Computed values

crystal; functional; remark; work function [eV]
bare, unpassivated (100) ZrN; RPBE on r2SCAN+rVV10 geometries; -; 2.23
Rh(111) with Au in a quarter of its top layer; RPBE; the added element's arrangement is assumed; 5.06